When an O atom (bonded to 1 In and 2 Zn; 3.90 Å from the defect) at interstitial H (charge +1; as a hydroxyl; nearest metals Zn at 2.3 Å, Zn at 2.6 Å, Zn at 2.6 Å, Zn at 2.7 Å and Ga at 2.8 Å) in amorphous-phase InGaZnO4 is calculated with HSE06 on r2SCAN geometries (remark: such values missed their lab check; a learned potential made the glass; the sign means little, as η is near 1), the ¹⁷O quadrupolar coupling constant C_Q is 4.88 MHz.

We ran r2SCAN ΔSCF on r2SCAN+rVV10 geometries on an O atom (in a molecule with no bond to the surface; bonded to 2 H; accepting 2 H bonds from O, donating an H bond to O) of intact adsorbed H2O on silanol-terminated SiO2 (α-cristobalite, (101) face) with 4.9 single ≡Si–OH sites per nm² (coverage 0.61 per nm²) (remark: its lab check passed, but had no case like this) and found that its binding energy Eb of the oxygen 1s level with respect to the vacuum level of the surface without adsorbates (calibrated to one measured line) is 539.80 eV, its O 1s binding energy shift relative to the substrate peak is 1.83 eV, its O 1s BE shift from the substrate line (initial-state part only) is 0.77 eV and its core-hole screening contribution to the O 1s BE shift relative to the substrate signal is 1.06 eV.